Mg2OsH6 in Fm-3m by r²SCAN → lattice constant a 6.633 Å; vs lab value: a = 6.683 Å (K2PtCl6 type, powder, X-ray and neutron diffraction)
In5GaAl2P6Sb2 in Fmm2 by GGA-PBEsol → volume 25 Å³/atom
defect chalcopyrite ZnGa2Te4 in I-4 by GGA-PBE (remark: doubtful) → static dielectric constant 14
ZrSnS2Se2 in P3m1, Ga substituting for Sn, 1 in 4 by PBE+D3(BJ) → substitution energy 0.5 eV
Ag4Br3Cl in P-43m by GFN1-xTB (tight binding) → mean electron effective mass 0.74 m_e
D019 ZrNi3, neutral vacancy on the Zr sublattice (V_{Zr}), 24-atom cell by AM05 → density of states within about 0.4 eV of the Fermi level 1.163 states/eV per atom
Y3Sc2GaN6 in P3m1, neutral Y vacancy (site 3 of 3), 36-atom cell, from the pure elements by DFT-LDA (remark: doubtful: it includes the strain energy of another functional's geometry) → formation energy 9.2 eV
altaite (PbTe), (110) face, 4.6 Å film by PET-MAD-S 1.6 (machine-learned potential) → surface energy 0.2 J/m2